DFT results

TiMoSiGe (Pmm2) by HSE → electronic density of states near the Fermi level (within about 0.4 eV) 0.438 states/eV per atom